Computed values

At the rev-vdW-DF2 level, Sc2Ru3Sn [Cmmm] shows a formation enthalpy of -0.49 eV per atom.

According to PBEsol+D3, Cs2MgPbSe4 [I-42m] has a formation enthalpy of -1.02 eV per atom.